{"formula": "triclinic KN3H", "sg": "P1", "xc": "HSE", "computed energy gap [eV]": 4.36}
{"formula": "orthorhombic Fe2Al2SiB6", "sg": "Cmmm", "xc": "GGA-PBEsol", "computed energy gap [eV]": 0.00}
{"formula": "BiTe4I", "sg": "P3m1", "xc": "HSE", "computed energy gap [eV]": 0.95}
{"formula": "triclinic ordered LaGa1.5Al0.5N3", "sg": "P1", "xc": "HSE", "computed energy gap [eV]": 2.68}
{"formula": "tetragonal Ag2BeGeSe4", "sg": "I-4", "xc": "an optimally tuned hybrid with spin-orbit coupling", "computed energy gap [eV]": 1.95}
{"formula": "monoclinic Ga3Rh5O12", "sg": "C2/c", "xc": "HSE", "computed energy gap [eV]": 1.97}
{"formula": "monoclinic Cs2RbGaOS2", "sg": "P21/c", "xc": "DD-r²SCANH with spin-orbit coupling", "computed energy gap [eV]": 4.87}
{"formula": "Te5Se", "sg": "P2/c", "xc": "HSE", "computed energy gap [eV]": 1.13}
{"formula": "chalcopyrite zinc silicon phosphide", "xc": "r²SCAN+rVV10", "computed energy gap [eV]": 1.49, "lab value": "band gap 2.13 eV (chalcopyrite, 300 K, pseudodirect, undoped)"}
{"formula": "cubic WFeSi", "sg": "F-43m", "xc": "HSE", "computed energy gap [eV]": 0.59}
{"formula": "triclinic K11Bi5O12", "sg": "P1", "xc": "HSE", "computed energy gap [eV]": 1.70}
{"formula": "monoclinic Zn2TiGeN4", "sg": "Pc", "xc": "DD-r²SCANH with spin-orbit coupling", "computed energy gap [eV]": 4.34}